Simulation summary

When diffusion of the interstitial B along the Σ3 (111)[1-10] symmetric tilt grain boundary in CsCl-type RhAl is calculated with r²SCAN (remark: not checked against measurements), the defect segregation energy with respect to bulk RhAl (negative = bound) is -3.25 eV.